Computed values

thallium copper telluride (TlCu2Te2) [I4/mmm, No. 139] was studied in r2SCAN, where its barycentre of the filled part of the Te 5s band referenced to the Fermi energy equals -11.53 eV, its n(Te 5p) per atom summed over filled states equals 4.6 and its barycentre of the filled part of the Te 5p band referenced to the Fermi energy equals -3.04 eV.